Computed values

| crystal | symmetry | system | method | remark | axial ⁹¹Zr hyperfine coupling b (A∥ = a + 2b) [MHz] |
|---|---|---|---|---|---|
| monoclinic ZrO2 | P21/c | nearest-neighbor N_O–V_O pair, charge 0, spin 1/2, on the O site with 4 Zr at a mean 2.21 Å and the O site with 3 Zr at a mean 2.09 Å, about C1 symmetry, nucleus: Zr with 7 O at 2.06 to 2.28 Å, 3.39 Å from the atom with the most spin | r2SCAN on HSE06 geometries | hardly checked against measurements for such a metal; the orbital term is left out, and may be large; the isotropic part lacks core polarization; in a test radical the isotropic part was over 25% off the all-electron value | -0.42 |
| HfZrO4 | Pc | La on Hf's site, polar orthorhombic phase, Hf and Zr in alternate (001) planes, charge +1, spin 1, about C1 symmetry, nucleus: Zr with 7 O at 2.03 to 2.28 Å, 7.62 Å from the atom with the most spin | DD-PBE0 on HSE06 geometries | a lower, rearranged state exists; the defect's images may have set the spin's place; the isotropic part lacks core polarization | -2.83 |